First-principles data

Compound, System, Method, Remark, Electronic energy of the singlet relative to the triplet [eV]
gaseous Ti(OEt)2, name: diethoxotitanium, ωB97M-V//ωB97X-D3(BJ), "the singlet is spin-contaminated, so the true gap is probably about twice this", 0.29
gaseous WH2Cl3⁻, "triplet, anion of: trichlorodihydridotungsten", ωB97M-V//ωB97X-D3(BJ), "the singlet is spin-contaminated, so the true gap is probably about twice this", 0.31
gaseous Bi(vinyl), name: vinylbismuth, r2SCAN-D4//ωB97X-D3(BJ), "the singlet is spin-contaminated, so the true gap is probably about twice this", 0.29
gaseous W(OMe)2, name: dimethoxotungsten, ωB97M-V//ωB97X-D3(BJ), "the singlet is spin-contaminated, so the true gap is probably about twice this; a ground state's spin is unsure", 0.35